crystal  symmetry  system  method  remark  result
LaLuV2O8  I-4m2, #119  under biaxial strain of -2.4% in the (100) plane  DFT (PBEsol)  doubtful  hole conductivity effective mass (directional harmonic mean) 1.431 m_e
C14H4S12  P2_1, #4  -  rVV10  -  hole conductivity effective mass (directional harmonic mean) 1.109 m_e
HfSiC2  R3m  -  r2SCAN meta-GGA  doubtful  hole conductivity effective mass (directional harmonic mean) 2.746 m_e
Mg2SiS4  P-3m1, #164  uniaxial strain ε = +1% along [11-20]  r2SCAN meta-GGA  -  hole conductivity effective mass (directional harmonic mean) 2.200 m_e; energy relative to the unstrained structure 0.352 meV atom⁻¹; applied uniaxial stress (σ > 0 for tension) 0.605 GPa
Y3O4Br  P4/mmm  -  DFT (PBEsol)  doubtful  hole conductivity effective mass (directional harmonic mean) 1.130 m_e
CO2  R-3c  at 1 GPa  r²SCAN+rVV10  doubtful  hole conductivity effective mass (directional harmonic mean) 4.010 m_e
Sc2CuAgTe4  Ima2, #46  -  DFT (PBEsol)  -  hole conductivity effective mass (directional harmonic mean) 0.288 m_e
BaMg2Si2O7  C2/c, #15  uniaxial strain ε = -2% along [100]  r²SCAN+D3(BJ)-ATM+SOC  doubtful  hole conductivity effective mass (directional harmonic mean) 5.972 m_e